First-principles data

When FePd6Sb (P4/mmm) (+3% biaxial strain in the (001) plane, other dimensions held) is calculated with DFT (r2SCAN), the DOS within ~0.2 eV of EF is 0.569 states/eV per atom, the spin polarization ratio near the Fermi energy is -42.44 % and the maximum local spin moment is 3.621 Bohr magnetons. We ran DFT (r2SCAN) on Au8Li (I4/mmm, No. 139) (same cell size and shape as Pt8Li) and found that its DOS within ~0.2 eV of EF is 0.233 states/eV per atom, its polycrystalline shear modulus in the Voigt-Reuss-Hill approximation is 49.75 GPa, its polycrystalline Young's modulus (Hill) is 141.1 GPa, its C11 is 383.5 GPa, its C12 is 214.2 GPa and its C13 is 266.0 GPa. When Cd3PdGa3Sn2 (P-62m) (on the lattice of Mg3PdGa3Sn2) is calculated with mBEEF (remark: doubtful), the DOS within ~0.2 eV of EF is 0.424 states/eV per atom. We ran optB88-vdW on Ta2W2Ir (I4/mmm, No. 139) and found that its DOS within ~0.2 eV of EF is 0.733 states/eV per atom. When Y3IrAl3SnGe (P-6, No. 174) (ε_[11-20] = -1.5%, uniaxial) is calculated with hybrid DFT (HSE06), the DOS within ~0.2 eV of EF is 0.203 states/eV per atom, the strain energy is 1.940 meV/atom and the uniaxial tensile stress (negative in compression) is -2.093 GPa. We ran DFT (r2SCAN) on NiPtBi3 (P21/m, No. 11) (ε_[001] = -1.5%, uniaxial) and found that its DOS within ~0.2 eV of EF is 0.512 states/eV per atom. When MnPd5 (Amm2) is calculated with BEEF-vdW, the DOS within ~0.2 eV of EF is 1.188 states/eV per atom, the spin polarization ratio near the Fermi energy is -1.52 % and the maximum local spin moment is 3.916 Bohr magnetons. When MoCo4Al5 (P4/mmm, No. 123) (-1.2% biaxial strain parallel to (001)) is calculated with r²SCAN+SOC, the DOS within ~0.2 eV of EF is 0.527 states/eV per atom, the strain energy is 1.747 meV/atom and the avg. in-plane stress (+ = tension) is -1.593 GPa. We ran r²SCAN+rVV10 on WPt4Ag3 (I4/mmm) and found that its DOS within ~0.2 eV of EF is 0.459 states/eV per atom. When V3CrN4 (R-3m, No. 166) is calculated with SCAN+rVV10 (remark: doubtful), the DOS within ~0.2 eV of EF is 0.578 states/eV per atom, the spin polarization ratio near the Fermi energy is -35.31 % and the maximum local spin moment is 2.558 Bohr magnetons. We ran DFT (r2SCAN) on Ni3AuSn2 (P6/mmm) (remark: doubtful) and found that its DOS within ~0.2 eV of EF is 0.577 states/eV per atom. We ran DFT (r2SCAN) on ZrNb3Si2 (Fmm2, No. 42) (-1% biaxial strain parallel to (010)) and found that its DOS within ~0.2 eV of EF is 0.614 states/eV per atom, its strain energy is 3.895 meV/atom and its avg. in-plane stress (+ = tension) is -3.607 GPa.